First-principles data

When an isolated slab with 6 metal-atom layers built from bulk ferroelectric Pca21 ZrO₂ in the (001) orientation (polar direction c, O exchanged for NH at a coverage of 2 per 27 Å² per face, face signs follow the as-cut polarization) is calculated with r2SCAN on r2SCAN+rVV10 geometries (remark: not checked against measurements), the energy of the parent bulk crystal relative to the bulk monoclinic (P21/c) phase is 50.0 meV per cation.

When a free-standing (101) film of 6 cation layers cut from polar orthorhombic (Pca21) HfO2 (polar axis c, bare) is calculated with r2SCAN+rVV10 (remark: not checked against measurements), the energy of the parent bulk crystal relative to the bulk monoclinic (P21/c) phase is 44.8 meV per cation.

When a free-standing (101) film of 5 cation layers cut from tetragonal (P42/nmc) Hf0.5Zr0.5O2 (indexed on a 3.6 × 3.6 × 5.2 Å cell, Hf and Zr in alternate planes, with 1 × (3 O replaced by 2 N) on each face per 45 Å² cell) is calculated with LDA on r2SCAN+rVV10 geometries (remark: not checked against measurements), the energy of the parent bulk crystal relative to the bulk monoclinic (P21/c) phase is 84.7 meV per cation.